With r2SCAN+rVV10 with HSE06 band edges, we obtain for Y2SiO5(10-1) with an AgInTe2(001) overlayer a VBO (AgInTe2 relative to Y2SiO5) of 2.75 eV and a CBO (AgInTe2 relative to Y2SiO5) of -3.01 eV. Calculations on ZnSnAs2(100) with an AlInP2(001) [zincblende (100)] overlayer, fit 4 with hybrid DFT (HSE06) (remark: not checked against measurements) yield a VBO (AlInP2 relative to ZnSnAs2) of -0.81 eV and a CBO (AlInP2 relative to ZnSnAs2) of 0.71 eV. Calculations on ZrSiO4(100) with a BaS3(100) overlayer with r2SCAN+rVV10 with HSE06 band edges yield a VBO (BaS3 relative to ZrSiO4) of 2.93 eV and a CBO (BaS3 relative to ZrSiO4) of -1.11 eV. Calculations on I4mm Pb2ZrTiO6(100) [perovskite (110)] on Pm-3m CsPbF3(110) with r2SCAN+rVV10 with HSE06 band edges yield a VBO (Pb2ZrTiO6 relative to CsPbF3) of -0.38 eV.